ωB97M-V//r2SCAN+rVV10 run on (0001) LaF3 surface, ligand transfer F* + Al(CH3)2(OCH3) → OCH3* + AlF(CH3)2, which hands OCH3 to a top La atom (originally bonded to 9 F), surface unit cell of 1.33 nm² (remark: r2SCAN+rVV10 missed its lab check on barriers; a higher saddle may lie on the way; a lower path may exist; other bonds change too) finished: activation barrier (from the adsorbed state) = 1.31 eV, transition-state energy (relative to the separated reactants) = -0.97 eV, reverse barrier (from the adsorbed products) = 1.09 eV, overall barrier (largest rise from any state to a later one, desorption included) = 2.21 eV
LAK on r2SCAN geometries run on amorphous InGaO_x (In/Ga = 2/1), O atom (bonded to 4 In; 2.90 Å from the defect) at interstitial H (charge +1; as a hydroxyl; nearest metals In at 2.5 Å, In at 2.7 Å, In at 2.7 Å, In at 2.8 Å and In at 2.9 Å) (remark: such values missed their lab check; a learned potential made the glass) finished: quadrupole coupling C_Q of ¹⁷O = 1.71 MHz
LAK with a full core hole on r2SCAN geometries run on amorphous InGaZnO4 of low density (5.53 g/cm³), O atom (neighbours In at 2.08 Å (which has 6 O), In at 2.12 Å (5 O), In at 2.22 Å (6 O)), defect-free, quenched sample 5, 1 eV broadening, energy scale calibrated to ZnO's measured peak (remark: not checked against measurements; a learned potential made the glass) finished: peak cross-section of the O K-edge absorption (1st of 3 peaks) = 1.12 Mb, peak cross-section of the O K-edge absorption (2nd of 3 peaks) = 0.74 Mb, peak cross-section of the O K-edge absorption (3rd of 3 peaks) = 0.43 Mb
r2SCAN-D4/SMD//B3LYP-D4 with no outer waters run on aqueous conversion of [Pt(SO4)2(H2O)2]²⁻ (square planar, singlet, ligand bound by 2 sulfuryl O) to [Pt(SO4)2(H2O)]²⁻ (square planar, singlet, ligand bound by 3 sulfuryl O), balanced by liquid water; ligand, in any protonation state: sulfate (remark: not checked against measurements) finished: standard Gibbs energy change at 25 °C = 7.8 kJ/mol
PBEsol run on Au [Fm-3m], Ru on Au's site at the 1/2⟨110⟩ 60° dislocation, Burgers vector 1/2⟨110⟩, line along ⟨110⟩, glide plane (111), one defect per 8.7 Å of line finished: distance from Ru to its nearest atom (at the core) = 2.73 Å, Löwdin charge of Ru (at the core) = -0.23 e, distance of its best site from the core's centre = 5.8 Å, excess Voronoi volume of its best site in the clean core = -1.2 %
optB88-vdW//rev-vdW-DF2 run on Rh(acac)(cod) adsorbed on Rh(111) precovered with 5.7 CO per nm², 1.57 nm² cell, acac: acetylacetonate, cod: 1,5-cyclooctadiene (remark: the same calculation in rev-vdW-DF2 missed its lab check on clean surfaces) finished: adsorption energy (negative if bound) = -3.13 eV, change in adsorption energy from the clean surface (positive if weaker) = -0.39 eV
LAK on r2SCAN geometries run on amorphous InZnO_x (In/Zn = 2/1), In atom (bonded to 6 O; 3.60 Å from the defect) at interstitial H (charge -1; as H on metal; nearest metals In at 1.8 Å, In at 1.9 Å, Zn at 2.9 Å, In at 3.0 Å and In at 3.2 Å) (remark: such values missed their lab check, which had only other elements; a learned potential made the glass; usually not the lowest form at this charge) finished: quadrupole coupling C_Q of ¹¹⁵In = 107 MHz
optB88-vdW//rev-vdW-DF2 run on H atom transfer from adsorbed CH3CH(CH3)N to the Al-terminated Ni2Al3(10-11) surface, leaving CH3C(CH3)N* (remark: not checked against measurements) finished: reaction energy (each species adsorbed separately) = 0.08 eV